Calculated properties

ytterbium iridium germanide (Yb2IrGe2) (space group C2/m)
functional: DFT (r2SCAN)
stiffness matrix element C46: 15.2 GPa

Ba(BF4)2 (space group C2/m)
functional: DFT (r2SCAN)
mean atoms-in-molecules (AIM) basin volume for Ba: 23.3 Å^3
mean atoms-in-molecules (AIM) basin volume for B: 1.0 Å^3
mean atoms-in-molecules (AIM) basin volume for F: 14.1 Å^3

europium zinc phosphide (Eu2ZnP2) (space group Cmc21)
functional: DFT (r2SCAN)
PDOS(E_F) of europium 5d orbitals per eV per atom of Eu: 0.073
PDOS(E_F) of europium 4f orbitals per eV per atom of Eu: 0.26
PDOS(E_F) of zinc 3d orbitals per eV per atom of Zn: 0.002
PDOS(E_F) of phosphorus 3p orbitals per eV per atom of P: 0.032

scandium palladium arsenide (ScPdAs) (space group Pnma)
functional: hybrid DFT (HSE06)
calculated bandgap: 0.00 eV